First-principles data

[PBEsol] Li-Si co-doped wurtzite AlN with 4.17% Li and 8.33% Si on the cation sites, fully relaxed, single Al42Si4Li2N48 SQS: longitudinal wave velocity along the c axis at constant electric displacement = 10.75 km s⁻¹
[r²SCAN+rVV10] wurtzite Al0.67Sc0.33N with substitutional Ca (4.17% of cations) and substitutional O (4.17% of anions), fully relaxed, single Al30Sc16Ca2N46O2 SQS: longitudinal wave velocity along the c axis at constant electric displacement = 8.58 km s⁻¹
[r²SCAN+rVV10] wurtzite Al0.67Sc0.33N with silicon substituted on 6.25% of cation sites and a compensating cation-vacancy concentration of 2.08% of cation sites, fully relaxed, single Al28Sc16Si3N48 SQS: longitudinal wave velocity along the c axis at constant electric displacement = 8.67 km s⁻¹
[LDA] wurtzite AlN with Fe on 4.17% of the cation sites, stress-free, one quasi-random Al46Fe2N48 cell: longitudinal wave velocity along the c axis at constant electric displacement = 10.73 km s⁻¹